Computed values

formula & symmetry & system & theory & remark & result \\
\hline
YNiZn11 & P-1 & neutral point defect V(Zn) (next to 2 Ni and 8 Zn), supercell size: 26 atoms & DFT (r2SCAN) & - & density of states within about 0.4 eV of the Fermi energy 0.379 states/eV per atom \\
Hf2GaN & R-3m & (11-20) surface plane, slab thickness = 7.9 Å & hybrid DFT (HSE06) & doubtful: it includes the strain energy of another functional's geometry & surface formation energy 2.01 J/m^2 \\
SrInAlGe2 & P3m1 & point defect Sn(Al), 1 in every 9 substituted & DFT (PBEsol) & - & density of states within about 0.4 eV of the Fermi energy 0.173 states/eV per atom \\
Y3GaN & Pm-3m & neutral point defect V(Y), 40-site supercell, all Δμ = 0 relative to the elemental phases & PET-OMat-S (machine-learned potential) & - & E_f 1.87 eV \\